Computed values

According to r²SCAN+rVV10, an isolated Ir adatom at an Ta-alloyed B-type step edge on Ir(111) (Ta in alternate edge sites) (remark: this method missed its lab check on metal adatoms; the added element's arrangement is assumed) has an adsorption energy at the step foot, relative to the free atom (negative = bound) of -6.873 eV.